amorphous In-Ga-Zn oxide (In:Ga:Zn = 1:3:6), random O atom, defect-free
functional: LAK with a full core hole on r²SCAN geometries
remark: such values missed their lab check; a learned potential made the glass
site-to-site variation (1σ) in the O K-edge XAS centroid energy across 32 sites: 0.18 eV
site-averaged O K-edge NEXAFS centroid for the 4 atoms with a first coordination shell of 2 Ga and 1 Zn (528–548 eV window, 1 eV broadening, calibrated to the experimental peak position of ZnO): 538.62 eV
site-averaged O K-edge NEXAFS centroid for the 3 atoms with a first coordination shell of 1 Ga and 2 Zn (528–548 eV window, 1 eV broadening, calibrated to the experimental peak position of ZnO): 538.69 eV
site-averaged O K-edge NEXAFS centroid for the 5 atoms with a first coordination shell of 1 Ga and 3 Zn (528–548 eV window, 1 eV broadening, calibrated to the experimental peak position of ZnO): 538.58 eV
mean O K-edge centroid energy for O bonded to 1 In, 1 Ga and 2 Zn (6 sites, 528–548 eV window, 1 eV broadening, calibrated against the experimental ZnO peak): 538.51 eV
site-averaged O K-edge NEXAFS centroid for the 3 atoms with a first coordination shell of 1 In and 3 Zn (528–548 eV window, 1 eV broadening, calibrated to the experimental peak position of ZnO): 538.68 eV

amorphous In-Ga-Zn oxide (In:Ga:Zn = 3:1:1), random O atom, defect-free
functional: LAK with a full core hole on r²SCAN geometries
remark: such values missed their lab check; a learned potential made the glass
site-to-site variation (1σ) in the O K-edge XAS centroid energy across 32 sites: 0.23 eV
site-averaged O K-edge NEXAFS centroid for the 8 atoms with a first coordination shell of 2 In and 1 Ga (528–548 eV window, 1 eV broadening, calibrated to the experimental peak position of ZnO): 538.40 eV
mean O K-edge centroid energy for O bonded to 2 In, 1 Ga and 1 Zn (3 sites, 528–548 eV window, 1 eV broadening, calibrated against the experimental ZnO peak): 538.58 eV
center of gravity of the O K-edge absorption from 528 to 548 eV (mean of the 5 sites coordinated to 3 In, 1 eV broadening, energy scale calibrated to the measured ZnO peak): 538.13 eV
site-averaged O K-edge NEXAFS centroid for the 7 atoms with a first coordination shell of 3 In and 1 Ga (528–548 eV window, 1 eV broadening, calibrated to the experimental peak position of ZnO): 538.44 eV
center of gravity of the O K-edge absorption from 528 to 548 eV (mean of the 4 sites coordinated to 4 In, 1 eV broadening, energy scale calibrated to the measured ZnO peak): 538.32 eV

non-crystalline In–Ga–Zn oxide with [In]:[Ga]:[Zn] = 2:1:2, random O atom, pristine
functional: r²SCAN with a full core hole
remark: such values missed their lab check; a learned potential made the glass
site-to-site variation (1σ) in the O K-edge XAS centroid energy across 32 sites: 0.29 eV
site-averaged O K-edge NEXAFS centroid for the 4 atoms with a first coordination shell of 2 Ga and 1 Zn (528–548 eV window, 1 eV broadening, calibrated to the experimental peak position of ZnO): 538.79 eV
site-averaged O K-edge NEXAFS centroid for the 3 atoms with a first coordination shell of 1 Ga and 3 Zn (528–548 eV window, 1 eV broadening, calibrated to the experimental peak position of ZnO): 538.63 eV
site-averaged O K-edge NEXAFS centroid for the 5 atoms with a first coordination shell of 2 In and 2 Zn (528–548 eV window, 1 eV broadening, calibrated to the experimental peak position of ZnO): 538.36 eV
site-averaged O K-edge NEXAFS centroid for the 4 atoms with a first coordination shell of 3 In and 1 Zn (528–548 eV window, 1 eV broadening, calibrated to the experimental peak position of ZnO): 538.28 eV
mean O K-edge centroid energy for O bonded to 1 In, 1 Ga and 1 Zn (4 sites, 528–548 eV window, 1 eV broadening, calibrated against the experimental ZnO peak): 538.54 eV

amorphous In-Ga-O with In:Ga = 3:1, random O atom, pristine
functional: r²SCAN with a full core hole
remark: such values missed their lab check; a learned potential made the glass
site-to-site variation (1σ) in the O K-edge XAS centroid energy across 32 sites: 0.26 eV
site-averaged O K-edge NEXAFS centroid for the 8 atoms with a first coordination shell of 2 In and 1 Ga (528–548 eV window, 1 eV broadening, calibrated to the experimental peak position of ZnO): 538.39 eV
center of gravity of the O K-edge absorption from 528 to 548 eV (mean of the 6 sites coordinated to 3 In, 1 eV broadening, energy scale calibrated to the measured ZnO peak): 538.12 eV
site-averaged O K-edge NEXAFS centroid for the 5 atoms with a first coordination shell of 3 In and 1 Ga (528–548 eV window, 1 eV broadening, calibrated to the experimental peak position of ZnO): 538.31 eV
center of gravity of the O K-edge absorption from 528 to 548 eV (mean of the 6 sites coordinated to 4 In, 1 eV broadening, energy scale calibrated to the measured ZnO peak): 538.29 eV
site-averaged O K-edge NEXAFS centroid for the 6 atoms with a first coordination shell of 1 In and 2 Ga (528–548 eV window, 1 eV broadening, calibrated to the experimental peak position of ZnO): 538.54 eV